{"formula": "TiSnS4", "case": "sheet, +1.5% biaxial strain in its plane", "xc": "MACE-MPA-0 (machine-learned potential)", "lowest zone-centre optic mode frequency (negative when imaginary) [cm^-1]": -141.0}
{"formula": "Sc5InN6", "sg": "#10", "case": "uniaxial strain ∥ [010]: -1%", "xc": "GGA-PBE", "mean atomic volume [Å^3/atom]": 11.7}
{"formula": "MgSn3O4", "sg": "P4mm", "case": "at 1 GPa", "xc": "DFT-LDA", "theoretical direct band gap [eV]": 1.745}
{"formula": "Pb6Se3TeS2", "sg": "#3", "xc": "GGA-PBE", "theoretical VBM–CBM gap [eV]": 0.45}
{"formula": "BaVO2S", "sg": "#25", "case": "uniaxial strain ∥ [010]: +0.75%", "xc": "GGA-PBE", "mean atomic volume [Å^3/atom]": 17.8}
{"formula": "tetragonal perovskite barium titanium oxide", "case": "+2.4% equibiaxial strain in (110)", "xc": "GGA-PBE", "strain perpendicular to the (110) plane [%]": -1.095}
{"formula": "GaBAs2", "sg": "#160", "xc": "r2SCAN meta-GGA", "mean atomic volume [Å^3/atom]": 18.1}
{"formula": "ordered GaAs0.25P0.75", "sg": "#215", "xc": "DFT-LDA", "ΔH_f [eV/atom]": -0.37}
{"formula": "Ba2ZrHfO6", "sg": "P4/mmm", "case": "started as P4/mmm", "xc": "HSE06@PBE", "theoretical direct band gap [eV]": 5.335}
{"formula": "ordered CuIn0.5Al0.5O2", "sg": "#12", "xc": "DFT-LDA", "electron effective mass m* [m0]": 0.51}
{"formula": "VMoN2", "sg": "#156", "xc": "revPBE", "mean density of states in a window of roughly ±0.2 eV centred on E_F [states/eV per atom]": 0.409}
{"formula": "Nb3VSe4Te4", "sg": "#156", "case": "+2% equibiaxial strain in (10-10)", "xc": "GGA-PBEsol", "magnetic moment [μB/atom]": 0.07}